isolated Ir(ads) on biaxially strained Cu(110) (ε = −3%, compressive)
functional: transition-state theory on PBEsol with r²SCAN+rVV10's prefactor
remark: not checked against measurements; the adatom is metastable, as it's lower once it enters or rearranges the surface; the adatom is partly embedded, or the surface buckles under it
rate constant k_hop(25 °C) per path, second easiest direction: 8.7e-36 s⁻¹
rate constant k_hop(100 °C) per path, second easiest direction: 3.4e-26 s⁻¹
rate constant k_hop(250 °C) per path, second easiest direction: 3e-15 s⁻¹
rate constant k_hop(400 °C) per path, second easiest direction: 3.5e-09 s⁻¹